Simulation summary

| Formula | Space group | Theory | Result |
|---|---|---|---|
| Pt2Au | P-3m1 | DFT-r2SCAN | B_0 229 GPa |
| SnCo4U | No. 216 | DFT-r2SCAN | magnitude of m_s(U) with SOC 1.88 μ_B; magnitude of m_s(Co) with SOC 1.68 μ_B; total spin magnetic moment with spin-orbit coupling 4.01 μB per formula unit |
| Cs2S5O16 | No. 4 | DFT-r2SCAN | B_0 14 GPa |
| Cu3Mg9Y | No. 12 | DFT-r2SCAN | imaginary dielectric function ε_2 (interband only) at 3 eV 9.0; imaginary dielectric function ε_2 (interband only) at 5 eV 2.7 |
| PuCa2K3O6 | No. 12 | r2SCAN+U | magnitude of m_s(Pu) with SOC 2.63 μ_B; total spin magnetic moment with spin-orbit coupling 2.84 μB per formula unit |
| C11H17ClO3Pd | No. 2 | r2SCAN+rVV10 shifted to the HSE06 gap | index of refraction at 589 nm along a principal axis tilted 37° from a 1.66; refractive index n at 30° from [010] (λ = 589 nm) 1.76; n (λ = 589 nm, E at 44° to c) 1.79 |
| Cu2Li2Br5 | No. 2 | r2SCAN+rVV10 shifted to the HSE06 gap | refractive index n at 60° from [010] (λ = 589 nm) 0.10; index of refraction at 589 nm along a principal axis tilted 13° from a 1.74; refractive index n at 32° from [010] (λ = 589 nm) 1.87 |
| Sc3NpB4O12 | No. 5 | DFT-r2SCAN | average electron effective mass 46.00 m0 |
| Pb7SeBr12 | R-3 | r2SCAN+rVV10 | mean net atomic charge of Pb from Bader analysis 1.16 e; mean net atomic charge of Se from Bader analysis -0.98 e; mean net atomic charge of Br from Bader analysis -0.60 e |
| Cs5FeO4 | P21/c | r2SCAN+U+rVV10 | electron effective mass m_n* (density of states) 0.54 m0; 300 K effective density of conduction-band states N_C 9.8e+18 cm⁻³; energy difference from the first conduction band to the next with the same spin 0.20 eV; effective hole mass for density of states calculations 18 m0; effective density of states for holes at room temperature 2e+21 cm⁻³; separation of the two highest valence bands in the VBM spin channel 0.00 eV |
| Ta4CaSe8 | No. 166 | DFT-r2SCAN | density of states at the Fermi energy including spin-orbit interaction 0.51 per eV per atom |
| Au2AgSc3 | No. 123 | DFT-r2SCAN | heat of formation -0.67 eV atom⁻¹ |